Calculated properties

compound & space group & case & functional & work function Φ [eV] \\
\hline
ReB2-type WB₂ & #194 & (10-11) face & DFT (r2SCAN) & 4.72 \\
Hf4WMoTe4 & Cmmm & (010) surface & r2SCAN+rVV10 & 3.92 \\
Sc₃C₄ & #128 & (100) face & DFT (r2SCAN) & 2.64 \\
Mo₃PbTe₃ & #74 & (001) face & r2SCAN+rVV10 & 4.76 \\